Simulation summary

- MgLaCu<sub>2</sub>Al [#119], substitutional Zr impurity at the La site, 1 of 5 replaced: r²SCAN density of states within about 0.4 eV of the Fermi level 0.697 states/eV per atom
- Ru<sub>3</sub>Pd<sub>2</sub>Ni<sub>3</sub>Ge<sub>8</sub> [#6], neutral Ru self-interstitial, cell size N<sub>atoms</sub> = 32: r2SCAN-L density of states within about 0.4 eV of the Fermi level 0.384 states/eV per atom
- Ag14GaGe [Amm2]: r²SCAN density of states within about 0.4 eV of the Fermi level 0.274 states/eV per atom
- IrNi7 [Fm-3m]: HSE density of states within about 0.4 eV of the Fermi level 0.343 states/eV per atom, spin polarisation near the Fermi level -40.72 %, largest spin moment on one atom 1.142 μB
- Mg8AuAl2 [Immm]: OFR2 density of states within about 0.4 eV of the Fermi level 0.338 states/eV per atom
- Ir3Co [Pmmm], Ru substituting for Co, 25% Ru: TASK density of states within about 0.4 eV of the Fermi level 0.896 states/eV per atom, spin polarisation near the Fermi level -11.41 %, net spin moment of the cell 7.134 μB, largest spin moment on one atom 2.087 μB
- Pt<sub>2</sub>PdGe [#69], substitutional Sn impurity at the Ge site, 1 of 8 replaced: HSE density of states within about 0.4 eV of the Fermi level 0.206 states/eV per atom
- Sc<sub>6</sub>SeS<sub>5</sub> [#12]: r2SCAN+SOC density of states within about 0.4 eV of the Fermi level 0.506 states/eV per atom